Calculated properties

Task: estimate the r2SCAN result for ErNbRuOs in F-43m.
Answer: modulus of elasticity in shear 86 GPa and E 226 GPa

Q: What does r2SCAN give for NaSr3CBr3 in I4132?
A: The mass density is 3.99 g/cm3, the ΔE vs. competing phases is 101 meV atom⁻¹ and the E_coh per atom is 3.57 eV atom⁻¹.